Relaxed structures from a DFT study of CH2C(CH2)NCH adsorbed on Ni/Si-terminated NiSi(010) (axes b < a < c)

They can include metastable forms and reference structures, such as a clean host or a free molecule. Learned potentials proposed many of the starting structures, and made any amorphous part.

A slab (C4H5NNi40Si40), relaxed in rev-vdW-DF2 with the first 32 atoms held:
90
Lattice="11.2008 0 0 -5.6004 10.3126 0 0 0 22.5" pbc="T T F"
Ni 1.742 0.04 6
Ni 7.342 0.04 6
Si -0.473 0.931 6
Si 5.128 0.931 6
Ni 1.058 2.618 6
Ni 6.659 2.618 6
Si 3.273 3.509 6
Si 8.873 3.509 6
Ni 1.742 5.196 6
Ni 7.343 5.196 6
Si -0.473 6.087 6
Si 5.128 6.087 6
Ni 1.058 7.774 6
Ni 6.659 7.774 6
Si -2.328 8.666 6
Si 3.273 8.666 6
Si 2.328 1.647 7.682
Si 7.928 1.647 7.682
Ni -1.058 2.538 7.682
Ni 4.542 2.538 7.682
Si 0.473 4.225 7.682
Si 6.073 4.225 7.682
Ni -1.742 5.117 7.682
Ni 3.858 5.117 7.682
Si -3.273 6.803 7.682
Si 2.328 6.803 7.682
Ni -1.058 7.695 7.682
Ni 4.542 7.695 7.682
Si 0.473 9.382 7.682
Si 6.073 9.382 7.682
Ni -1.742 10.273 7.682
Ni 3.858 10.273 7.682
Ni 1.778 0.052 9.349
Si -0.45 0.974 9.313
Si 5.193 6.052 9.3
Ni 1.02 7.776 9.335
Si 3.197 8.68 9.271
Ni 7.311 0.056 9.366
Si 5.101 0.909 9.384
Ni 1.071 2.644 9.374
Ni 6.636 2.615 9.361
Si 3.269 3.494 9.36
Si 8.867 3.538 9.354
Ni 1.723 5.209 9.407
Ni 7.367 5.216 9.368
Si -0.504 6.1 9.382
Ni 6.702 7.788 9.366
Si -2.296 8.675 9.382
Ni 4.553 7.689 10.773
Si 5.992 9.434 10.929
Ni 3.838 10.294 10.896
Si 2.363 1.596 11.041
Si 7.929 1.66 11.027
Ni -1.098 2.564 11.004
Si 6.03 4.204 11.004
Ni 3.874 5.113 10.963
Si 2.393 6.891 11.009
Ni 4.521 2.488 11.076
Si 0.429 4.245 11.074
Ni -1.72 5.164 11.114
Si -3.292 6.825 11.128
Ni -1.11 7.697 11.135
Si 0.528 9.284 11.062
Ni -1.668 10.223 11.182
Ni 1.559 0.111 12.52
Ni 1.012 2.607 12.514
Ni 6.641 2.636 12.543
Ni 1.825 5.273 12.472
Ni 6.425 7.871 12.5
Si 3.135 3.478 12.625
Ni 7.248 5.214 12.556
Si 5.108 6.052 12.64
Si 3.621 8.649 12.648
Ni 1.913 10.301 12.585
Si 10.629 0.901 12.7
Si 8.746 3.502 12.652
Si -0.248 6.181 12.717
Si -2.615 8.71 12.737
Si 5.303 0.817 12.785
Ni 1.411 7.866 12.775
C 0.52 10.011 14.069
N 0.347 8.603 14.247
C -0.782 6.508 14.558
C -0.769 7.996 14.593
C -2.054 8.68 14.642
H -1.752 6.086 14.849
H 6.573 0.182 14.949
H -1.993 9.741 14.916
H 0.021 6.081 15.177
H -2.825 8.156 15.218

A slab (C4H5NNi40Si40), relaxed in rev-vdW-DF2 with the first 32 atoms held:
90
Lattice="11.2008 0 0 -5.6004 10.3126 0 0 0 22.5" pbc="T T F"
Ni 1.742 0.04 6
Ni 7.342 0.04 6
Si -0.473 0.931 6
Si 5.128 0.931 6
Ni 1.058 2.618 6
Ni 6.659 2.618 6
Si 3.273 3.509 6
Si 8.873 3.509 6
Ni 1.742 5.196 6
Ni 7.343 5.196 6
Si -0.473 6.087 6
Si 5.128 6.087 6
Ni 1.058 7.774 6
Ni 6.659 7.774 6
Si -2.328 8.666 6
Si 3.273 8.666 6
Si 2.328 1.647 7.682
Si 7.928 1.647 7.682
Ni -1.058 2.538 7.682
Ni 4.542 2.538 7.682
Si 0.473 4.225 7.682
Si 6.073 4.225 7.682
Ni -1.742 5.117 7.682
Ni 3.858 5.117 7.682
Si -3.273 6.803 7.682
Si 2.328 6.803 7.682
Ni -1.058 7.695 7.682
Ni 4.542 7.695 7.682
Si 0.473 9.382 7.682
Si 6.073 9.382 7.682
Ni -1.742 10.273 7.682
Ni 3.858 10.273 7.682
Ni 1.75 0.057 9.349
Si -0.454 0.937 9.347
Si 5.136 0.937 9.348
Ni 6.651 2.63 9.346
Si 8.842 3.505 9.329
Si -0.448 6.1 9.315
Ni 1.06 7.792 9.335
Si -2.345 8.678 9.334
Ni 7.339 0.056 9.403
Ni 1.086 2.63 9.396
Si 3.286 3.506 9.364
Ni 1.758 5.201 9.359
Ni 7.322 5.203 9.38
Si 5.128 6.09 9.351
Ni 6.637 7.785 9.356
Si 3.274 8.678 9.362
Ni -1.757 5.139 10.942
Ni -1.051 2.546 10.986
Si 0.417 4.26 11.002
Ni 3.882 5.128 11.028
Si -3.261 6.828 11.012
Si 2.327 6.802 11.023
Ni -1.084 7.681 10.979
Si 0.43 9.355 11.027
Si 6.039 9.381 11.006
Ni -1.719 10.263 11.028
Ni 3.874 10.289 11.046
Si 2.388 1.639 11.069
Si 7.956 1.706 11.055
Ni 4.555 2.514 11.06
Si 6.072 4.172 11.086
Ni 4.499 7.7 11.074
Ni 1.728 0.041 12.532
Ni 7.32 0.085 12.483
Ni 1.091 2.699 12.526
Ni 7.361 5.238 12.544
Ni 1.667 5.255 12.524
Ni 6.662 7.813 12.533
Si -0.352 0.948 12.637
Ni 1.013 7.783 12.554
Si -2.403 8.625 12.649
Si 5.196 0.936 12.694
Si 3.233 3.621 12.664
Si 8.926 3.573 12.653
Si -0.482 6.044 12.692
Si 5.154 6.124 12.69
Si 3.127 8.66 12.664
Ni 6.807 2.657 12.751
N 4.428 3.834 14.097
C 4.952 5.089 14.205
C 4.503 1.385 14.438
H 3.405 1.446 14.462
C 5.161 2.725 14.554
C 6.5 2.829 14.917
H 6.963 3.787 15.137
H 5.516 5.301 15.121
H 4.847 0.686 15.212
H 6.972 1.955 15.368

A slab (C4H5NNi40Si40), relaxed in rev-vdW-DF2 with the first 32 atoms held:
90
Lattice="11.2008 0 0 -5.6004 10.3126 0 0 0 22.5" pbc="T T F"
Ni 1.742 0.04 6
Ni 7.342 0.04 6
Si -0.473 0.931 6
Si 5.128 0.931 6
Ni 1.058 2.618 6
Ni 6.659 2.618 6
Si 3.273 3.509 6
Si 8.873 3.509 6
Ni 1.742 5.196 6
Ni 7.343 5.196 6
Si -0.473 6.087 6
Si 5.128 6.087 6
Ni 1.058 7.774 6
Ni 6.659 7.774 6
Si -2.328 8.666 6
Si 3.273 8.666 6
Si 2.328 1.647 7.682
Si 7.928 1.647 7.682
Ni -1.058 2.538 7.682
Ni 4.542 2.538 7.682
Si 0.473 4.225 7.682
Si 6.073 4.225 7.682
Ni -1.742 5.117 7.682
Ni 3.858 5.117 7.682
Si -3.273 6.803 7.682
Si 2.328 6.803 7.682
Ni -1.058 7.695 7.682
Ni 4.542 7.695 7.682
Si 0.473 9.382 7.682
Si 6.073 9.382 7.682
Ni -1.742 10.273 7.682
Ni 3.858 10.273 7.682
Ni 7.367 0.05 9.343
Si -0.46 0.9 9.336
Si 5.165 0.954 9.326
Ni 1.039 2.628 9.34
Si 3.243 3.539 9.317
Si 8.863 3.509 9.338
Ni 1.745 5.224 9.344
Ni 6.647 7.766 9.337
Si -2.359 8.665 9.326
Ni 1.725 0.05 9.389
Ni 6.679 2.638 9.397
Ni 7.349 5.197 9.363
Si -0.458 6.082 9.355
Si 5.107 6.105 9.364
Ni 1.076 7.801 9.407
Si 3.278 8.664 9.366
Ni -1.069 2.494 10.935
Ni -1.746 10.31 10.917
Si 2.304 1.713 11.038
Ni 4.481 2.589 10.976
Si 0.467 4.217 11.007
Si 6.032 4.261 11.017
Si -3.211 6.781 11.004
Ni -1.053 7.707 10.954
Si 6.086 9.288 11.042
Si 0.445 9.474 11.05
Si 7.959 1.57 11.089
Ni -1.701 5.065 11.064
Ni 3.856 5.125 11.053
Si 2.335 6.795 11.088
Ni 4.501 7.687 11.092
Ni 3.905 10.239 11.066
Ni 1.861 0.031 12.463
Ni 6.627 2.68 12.477
Ni 7.388 5.196 12.546
Ni 0.997 7.849 12.505
Si -0.229 0.798 12.639
Si 5.047 1.007 12.602
Ni 0.934 2.693 12.637
Ni 1.685 5.234 12.595
Ni 6.76 7.758 12.566
Si 8.825 3.414 12.705
Si 3.132 3.481 12.691
Si -0.435 6.106 12.668
Si 5.27 6.061 12.663
Si -2.306 8.605 12.653
Si 3.112 8.732 12.732
Ni 7.16 0.168 12.77
C -1.08 2.55 13.816
N 10.045 1.106 14.104
C 9.017 0.31 14.524
C 3.767 9.157 14.499
H -0.608 3.117 14.634
H 4.841 8.987 14.653
C 7.723 0.741 14.807
H 7.534 1.809 14.935
H 3.187 8.592 15.243
H 7.068 0.071 15.368

A slab (C4H5NNi40Si40), relaxed in rev-vdW-DF2 with the first 32 atoms held:
90
Lattice="11.2008 0 0 -5.6004 10.3126 0 0 0 22.5" pbc="T T F"
Ni 1.742 0.04 6
Ni 7.342 0.04 6
Si -0.473 0.931 6
Si 5.128 0.931 6
Ni 1.058 2.618 6
Ni 6.659 2.618 6
Si 3.273 3.509 6
Si 8.873 3.509 6
Ni 1.742 5.196 6
Ni 7.343 5.196 6
Si -0.473 6.087 6
Si 5.128 6.087 6
Ni 1.058 7.774 6
Ni 6.659 7.774 6
Si -2.328 8.666 6
Si 3.273 8.666 6
Si 2.328 1.647 7.682
Si 7.928 1.647 7.682
Ni -1.058 2.538 7.682
Ni 4.542 2.538 7.682
Si 0.473 4.225 7.682
Si 6.073 4.225 7.682
Ni -1.742 5.117 7.682
Ni 3.858 5.117 7.682
Si -3.273 6.803 7.682
Si 2.328 6.803 7.682
Ni -1.058 7.695 7.682
Ni 4.542 7.695 7.682
Si 0.473 9.382 7.682
Si 6.073 9.382 7.682
Ni -1.742 10.273 7.682
Ni 3.858 10.273 7.682
Si -0.477 0.98 9.348
Si 3.265 3.503 9.345
Ni 7.364 5.201 9.346
Si -0.453 6.111 9.322
Si 5.177 6.095 9.311
Si 3.231 8.685 9.31
Ni 1.765 0.049 9.359
Ni 7.321 0.046 9.363
Si 5.116 0.898 9.383
Ni 1.062 2.626 9.351
Ni 6.649 2.62 9.373
Si 8.862 3.473 9.356
Ni 1.729 5.207 9.391
Ni 1.039 7.798 9.351
Ni 6.688 7.798 9.372
Si -2.304 8.674 9.377
Ni -1.719 5.093 10.923
Ni 3.883 5.127 10.926
Ni 4.517 7.719 10.912
Ni 9.452 -0.001 10.976
Si 2.387 1.617 11.024
Si 7.904 1.641 11.038
Ni 4.562 2.52 11.011
Si 0.459 4.145 11.039
Si 6.053 4.257 11.026
Si 2.364 6.869 11.031
Si 6.016 9.427 10.972
Si -3.245 6.792 11.066
Ni -1.078 7.672 11.093
Si 0.513 9.309 11.119
Ni -1.137 2.555 11.151
Ni -1.686 10.226 11.151
Ni 1.866 5.18 12.424
Ni 1.695 0.058 12.53
Ni 6.667 2.698 12.548
Si -0.22 6.03 12.482
Ni 6.541 7.84 12.455
Ni 7.393 0.082 12.608
Ni 1.096 2.589 12.553
Ni 7.287 5.29 12.625
Si 5.132 6.08 12.607
Si -0.424 0.872 12.695
Si 5.26 0.943 12.691
Si 3.243 3.433 12.658
Si 3.312 8.676 12.65
Si 8.766 3.576 12.822
Ni 1.173 7.8 12.762
Si -2.499 8.602 12.758
C -2.291 5.02 14.016
N -1.152 5.847 13.999
C -0.961 7.095 14.589
C -2.081 8.038 14.627
C 0.372 7.527 14.758
H -3.029 7.578 14.937
H 8.391 4.993 14.985
H 1.106 6.771 15.053
H 0.508 8.514 15.205
H -1.874 8.928 15.234

A slab (C4H5NNi40Si40), relaxed in rev-vdW-DF2 with the first 32 atoms held:
90
Lattice="11.2008 0 0 -5.6004 10.3126 0 0 0 22.5" pbc="T T F"
Ni 1.742 0.04 6
Ni 7.342 0.04 6
Si -0.473 0.931 6
Si 5.128 0.931 6
Ni 1.058 2.618 6
Ni 6.659 2.618 6
Si 3.273 3.509 6
Si 8.873 3.509 6
Ni 1.742 5.196 6
Ni 7.343 5.196 6
Si -0.473 6.087 6
Si 5.128 6.087 6
Ni 1.058 7.774 6
Ni 6.659 7.774 6
Si -2.328 8.666 6
Si 3.273 8.666 6
Si 2.328 1.647 7.682
Si 7.928 1.647 7.682
Ni -1.058 2.538 7.682
Ni 4.542 2.538 7.682
Si 0.473 4.225 7.682
Si 6.073 4.225 7.682
Ni -1.742 5.117 7.682
Ni 3.858 5.117 7.682
Si -3.273 6.803 7.682
Si 2.328 6.803 7.682
Ni -1.058 7.695 7.682
Ni 4.542 7.695 7.682
Si 0.473 9.382 7.682
Si 6.073 9.382 7.682
Ni -1.742 10.273 7.682
Ni 3.858 10.273 7.682
Ni 1.764 0.056 9.349
Si -0.436 0.943 9.326
Si 5.144 0.923 9.339
Ni 6.655 2.641 9.349
Si 3.267 3.539 9.343
Si 8.854 3.538 9.324
Ni 1.05 7.768 9.335
Si -2.345 8.662 9.348
Si 3.258 8.669 9.339
Ni 7.341 0.043 9.369
Ni 1.088 2.641 9.398
Ni 1.731 5.212 9.367
Ni 7.327 5.215 9.379
Si -0.5 6.092 9.362
Si 5.131 6.082 9.361
Ni 6.653 7.778 9.385
Si 7.985 1.667 10.976
Ni -1.046 2.547 10.961
Ni 4.554 2.537 10.954
Si 0.412 4.263 11.024
Si 2.347 6.801 11.029
Ni -1.106 7.677 11.018
Ni 4.516 7.726 11.015
Si 0.435 9.334 10.999
Si 6.06 9.407 11.008
Ni -1.718 10.269 11.044
Ni 3.888 10.293 10.998
Si 2.405 1.651 11.062
Si 6.079 4.245 11.101
Ni -1.784 5.113 11.072
Ni 3.9 5.119 11.072
Si -3.316 6.746 11.113
Ni 7.321 0.066 12.453
Ni 6.717 2.579 12.549
Ni 1.084 2.679 12.508
Ni 1.702 5.233 12.527
Ni 1.738 0.072 12.555
Si -0.377 0.949 12.639
Si 8.809 3.437 12.634
Ni 1.06 7.804 12.556
Ni 6.645 7.855 12.557
Si 3.189 8.692 12.64
Si 5.17 0.898 12.697
Si 3.221 3.544 12.677
Si -0.42 6.079 12.703
Si 5.08 6.25 12.706
Si -2.413 8.636 12.673
Ni 7.255 5.172 12.833
C 5.268 2.199 13.993
N 4.472 3.389 14.054
C 4.358 5.8 14.449
C 5.075 4.51 14.543
H 3.262 5.729 14.464
C 6.476 4.591 14.813
H 5.76 1.958 14.944
H 7.016 3.685 15.082
H 4.709 6.523 15.198
H 6.785 5.474 15.383
